Simulation summary

- orthorhombic Au2 Ir1 La5 N1 in Cmc2_1: r²SCAN Fermi-level density of states 0.70 per eV per atom
- Ba2LaInSe5 in Cmc21: r²SCAN+rVV10 E_form -2.0 eV/atom